First-principles data

compound; symmetry; theory; result
orthorhombic Zn₄Se₃S; Pmm2, no. 25; r2SCAN+rVV10; "mass density 5.09 g cm⁻³; energy above the convex hull of competing phases 6 meV/atom; atomization energy per atom 3.10 eV/atom"
monoclinic Ti₄NiS₈; C2/m, no. 12; r2SCAN; "mass density 3.67 g cm⁻³; energy above the convex hull of competing phases -2 meV/atom; atomization energy per atom 5.04 eV/atom; total density of states (TDOS) at EF 0.33 per eV per atom"
Rb3BaNb4(PO4)8; C2/m; PBEsol; "mass density 3.36 g cm⁻³; energy above the convex hull of competing phases 2 meV/atom; total density of states (TDOS) at EF 0.12 per eV per atom"
monoclinic WNbS₄; Pm, no. 6; r2SCAN+rVV10; "mass density 6.00 g cm⁻³; energy above the convex hull of competing phases 14 meV/atom; atomization energy per atom 5.64 eV/atom; total density of states (TDOS) at EF 0.36 per eV per atom"
Pr4Mg5Ge6; Cmc21; r2SCAN; "mass density 5.19 g cm⁻³; energy above the convex hull of competing phases -19 meV/atom; total density of states (TDOS) at EF 0.09 per eV per atom"
Y5Se2; C2/c; r2SCAN; "mass density 5.10 g cm⁻³; energy above the convex hull of competing phases 119 meV/atom; atomization energy per atom 4.70 eV/atom; total density of states (TDOS) at EF 0.84 per eV per atom"
NiPSe3; C2/m; r2SCAN+rVV10; "mass density 5.05 g cm⁻³; energy above the convex hull of competing phases -41 meV/atom; atomization energy per atom 3.59 eV/atom"
NbNi2B2; C2/m; r2SCAN; "mass density 7.76 g cm⁻³; energy above the convex hull of competing phases 130 meV/atom; atomization energy per atom 6.06 eV/atom; total density of states (TDOS) at EF 0.62 per eV per atom"
triclinic Nb₈GaCa₇F₄₈; P1̄, no. 2; r2SCAN; "mass density 2.81 g cm⁻³; energy above the convex hull of competing phases 46 meV/atom; atomization energy per atom 5.27 eV/atom; total density of states (TDOS) at EF 0.33 per eV per atom"
orthorhombic AlHf₃C; Cmcm, no. 63; PBEsol; "mass density 11.24 g cm⁻³; energy above the convex hull of competing phases -3 meV/atom; total density of states (TDOS) at EF 0.56 per eV per atom"
monoclinic ScSbS₃; P2₁/m, no. 11; r2SCAN+rVV10; "mass density 3.76 g cm⁻³; energy above the convex hull of competing phases 48 meV/atom; atomization energy per atom 4.47 eV/atom"
olivine-type CdLiAsO₄; -; r2SCAN+rVV10; "mass density 4.99 g cm⁻³; energy above the convex hull of competing phases -3 meV/atom; atomization energy per atom 4.20 eV/atom"